First-principles data

## Cd1 Hg1 Sr1 (No. 187)
r2SCAN results
real part of the dielectric function at 633 nm: -12
imaginary part of the dielectric function at 633 nm: 11

## Co1 Cu1 Ti1 Zn1 (No. 216)
r2SCAN results
Ti 3d partial density of states at the Fermi level per eV per Ti atom: 1.06
Co 3d partial density of states at the Fermi level per eV per Co atom: 0.29
Cu 3d partial density of states at the Fermi level per eV per Cu atom: 0.16
Zn 3d partial density of states at the Fermi level per eV per Zn atom: 0.015